1. a-InGaZnO$_{4}$ cooled at a rate of 3 × 10¹² K/s, O atom (of a hydroxyl; neighbours In at 2.22 Å (which has 6 O), In at 2.25 Å (6 O), Zn at 2.32 Å (5 O); H at 0.976 Å; 0.98 Å from the defect) at interstitial H (charge +1; as a hydroxyl; nearest metals Zn at 2.3 Å, In at 2.7 Å, In at 2.7 Å, In at 2.8 Å and Zn at 3.0 Å), 1 eV broadening, energy scale calibrated to ZnO's measured peak: r2SCAN with half a core hole (remark: such values missed their lab check; a learned potential made the glass) photon energy at which the O K-edge absorption cross section first reaches 0.25 Mb 533.45 eV, absorption-weighted mean photon energy ⟨E⟩ at the O K edge from 528 to 548 eV 539.65 eV, photon energy at the only peak of the oxygen K-edge X-ray absorption spectrum 539.4 eV